compound, theory, mean segregation energy ΔE_seg per point defect [eV], boundary energy γ [J/m^2], excess volume [Å]
Mo Σ17(410) GB + one Mo vacancy (tight site), "PET-MAD (a learned potential, grain ang: 18, relaxed ang: 14)", -2.58, 1.86, 0.175